DFT results

With r2SCAN+rVV10 with HSE06 band edges, we obtain for Fm-3m SrSe(100) on F-43m SiC(110), fit 2 a valence offset (film less substrate) of -0.419 eV and a conduction offset (film less substrate) of 0.297 eV.